Simulation summary

hybrid DFT (HSE06) predicts that CdAgCuGeSe2Te2 (P1, no. 1) (+1% [010] uniaxial strain) has a calculated minimum direct band gap of 0.660 eV.
DD-RSH-CAM gives ZnCdMg4S6 (P2/m, no. 10) (pressure: 4 GPa) a calculated minimum direct band gap of 3.360 eV.
GW (G0W0 from r2SCAN) predicts that Al3In2PAs4 (Imm2, no. 44) has a calculated minimum direct band gap of 1.972 eV.
B1WC gives C6H8Al2O4 (P-1, no. 2) (+2% [001] uniaxial strain) a calculated minimum direct band gap of 4.479 eV.
optB88-vdW gives Ti2HfPb3O9 (P4/mmm, no. 123) (pressure: 1.5 GPa) a calculated minimum direct band gap of 1.572 eV.
DFT (LDA) gives C14H9I (Pnma, no. 62) a calculated minimum direct band gap of 2.492 eV.
r2SCAN+rVV10 predicts that CrW2Se4Te2 (P3m1, no. 156) (pressure: 4 GPa) has a calculated minimum direct band gap of 0.782 eV.
PBE0 predicts that AgBaN (C2/c, no. 15) (+1.2% [010] uniaxial strain) has a calculated minimum direct band gap of 1.855 eV.
r2SCAN0 gives magnesium orthostannate (Cmc21, no. 36) a calculated minimum direct band gap of 5.654 eV.
DFT-PBEsol predicts that Na2BrI (P4/mmm) has a calculated minimum direct band gap of 3.750 eV.
r2SCANh predicts that Hg4Cd2S5Se (P3m1, no. 156) has a calculated minimum direct band gap of 0.652 eV.
PBE0 gives InAg2AsS4 (I-4, no. 82) a calculated minimum direct band gap of 2.693 eV.